r²SCAN run on hydrogen interstitial (H_i) in amorphous In-Ga oxide with In:Ga = 1:1, charge state q = +1, hydroxyl with r(O–In) = 2.17, 2.34, 2.59 Å and r(H···O) = 2.03 Å to the next O (remark: a learned potential made the glass; this method's wavenumbers just missed their lab check) finished: O-H stretching mode frequency (harmonic) = 3479 cm^-1, R_O-H = 0.980 Å, q_Bader(H) = 0.61 e
r²SCAN run on H interstitial defect in amorphous InGaZnO4, cooling rate = 3 K/ps, charge state -1, H forms a hydroxyl on an O with two In neighbours (2.18, 2.26 Å), nearest other O 1.89 Å from H (remark: a learned potential made the glass; this method's wavenumbers just missed their lab check) finished: O-H stretching mode frequency (harmonic) = 3513 cm^-1, R_O-H = 0.975 Å, q_Bader(H) = 0.57 e
r²SCAN run on hydrogen interstitial (H_i) in amorphous In-Ga oxide with In:Ga = 3:1, charge state +1, H forms a hydroxyl on an O with two In neighbours (2.08, 2.19 Å), nearest other O 2.4 Å from H (remark: a learned potential made the glass; this method's wavenumbers just missed their lab check) finished: O-H stretching mode frequency (harmonic) = 3669 cm^-1, R_O-H = 0.970 Å, q_Bader(H) = 0.58 e
r²SCAN run on interstitial H in a non-crystalline In-Ga-Zn mixed oxide (In:Ga:Zn = 1:2:1 by moles of metal), charge -1 (hydroxyl), O–Ga bond length 1.90 Å, O–In 2.27 and 2.60 Å, H to next O 2.24 Å (remark: a learned potential made the glass; this method's wavenumbers just missed their lab check) finished: O-H stretching mode frequency (harmonic) = 3610 cm^-1, R_O-H = 0.973 Å, q_Bader(H) = 0.61 e
r²SCAN run on interstitial H in a non-crystalline In-Sn-Zn mixed oxide (In:Sn:Zn = 3:1:2 by moles of metal), charge: -1, species: hydroxyl, metal neighbors of O: In 2.14 Å, Zn 2.19 Å, In 2.26 Å, H to next O: 1.59 Å (remark: a learned potential made the glass; this method's wavenumbers just missed their lab check) finished: O-H stretching mode frequency (harmonic) = 3022 cm^-1, R_O-H = 0.997 Å, q_Bader(H) = 0.63 e
r²SCAN run on H_i in a-In2O3, charge state q = -1, hydroxyl with r(O–In) = 2.20, 2.24, 2.35 Å and r(H···O) = 1.82 Å to the next O (remark: a learned potential made the glass; this method's wavenumbers just missed their lab check) finished: O-H stretching mode frequency (harmonic) = 3255 cm^-1, R_O-H = 0.990 Å, q_Bader(H) = 0.62 e
r²SCAN run on interstitial H in a non-crystalline In-Ga-Zn mixed oxide (In:Ga:Zn = 4:2:3 by moles of metal), total charge -1, hydroxyl with metal–O distances 1.97 Å (Ga), 1.97 Å (Zn), 2.33 Å (In), H lying 1.99 Å from the nearest other O (remark: a learned potential made the glass; this method's wavenumbers just missed their lab check) finished: O-H stretching mode frequency (harmonic) = 3509 cm^-1, R_O-H = 0.977 Å, q_Bader(H) = 0.61 e
r²SCAN run on hydrogen interstitial (H_i) in amorphous In-Zn oxide with In:Zn = 5:1, charge state q = +1, hydroxyl with r(O–In) = 2.23, 2.23, 2.27 Å and r(H···O) = 1.88 Å to the next O (remark: a learned potential made the glass; this method's wavenumbers just missed their lab check) finished: O-H stretching mode frequency (harmonic) = 3292 cm^-1, R_O-H = 0.988 Å, q_Bader(H) = 0.61 e
r²SCAN run on interstitial H in amorphous In-Ga-Sn-Zn oxide (In:Ga:Sn:Zn = 2:1:1:2), charge -1 (hydroxyl), O–Sn bond length 2.21 Å, O–In 2.31 and 2.41 Å, H to next O 2.2 Å (remark: a learned potential made the glass; this method's wavenumbers just missed their lab check) finished: O-H stretching mode frequency (harmonic) = 3504 cm^-1, R_O-H = 0.979 Å, q_Bader(H) = 0.59 e
r²SCAN run on interstitial H in amorphous In-Ga-Zn oxide (In:Ga:Zn = 2:1:1), charge +1, as a hydroxyl whose O is bonded to Zn at 2.00 Å, In at 2.18 Å, In at 2.25 Å, with the next O 1.64 Å from H (remark: a learned potential made the glass; this method's wavenumbers just missed their lab check) finished: O-H stretching mode frequency (harmonic) = 2888 cm^-1, R_O-H = 1.007 Å, q_Bader(H) = 0.62 e
r²SCAN run on interstitial H in a non-crystalline In-Ga-Zn mixed oxide (In:Ga:Zn = 5:1:3 by moles of metal), charge state q = -1, hydroxyl with r(O–In) = 2.25, 2.33, 2.42 Å and r(H···O) = 1.76 Å to the next O (remark: a learned potential made the glass; this method's wavenumbers just missed their lab check) finished: O-H stretching mode frequency (harmonic) = 3254 cm^-1, R_O-H = 0.988 Å, q_Bader(H) = 0.61 e
r²SCAN run on interstitial H in amorphous In-Zn oxide (In:Zn = 1:2), charge +1, as a hydroxyl whose O is bonded to Zn at 2.02 Å, In at 2.15 Å, In at 2.26 Å, with the next O 1.65 Å from H (remark: a learned potential made the glass; this method's wavenumbers just missed their lab check) finished: O-H stretching mode frequency (harmonic) = 2966 cm^-1, R_O-H = 1.003 Å, q_Bader(H) = 0.61 e